First-principles data

NbCo2 [#12] | PET-OMat-S (machine-learned potential) | bulk elastic modulus 206 GPa